First-principles data

- chlorine interstitial defect in amorphous In-Ga-Zn oxide of metal composition In:Ga:Zn = 1:4:1, at a site where it rests at charge -1 as a chloride ion, with Cl bonded to In at 2.53 Å, In at 2.56 Å, Ga at 2.66 Å, Fermi level at the conduction band minimum, against ½Cl2: r2SCAN (remark: a learned potential made the glass; not checked against measurements; one site in one model) formation energy in charge state -1 -0.87 eV
- TiN (Fm-3m, no. 225), Cu_Ti at the (111) CTB with a cation twin plane: r2SCAN (remark: not checked against measurements; the reference site may not be converged) ΔE_seg (site adjacent to the fault plane, nearest position, negative = segregation favored) 0.262 eV, segregation energy at the lowest-energy site near the fault (negative = bound) 0.050 eV, Δγ per 1% of sites (dilute random solution estimate) 7.9 mJ/m²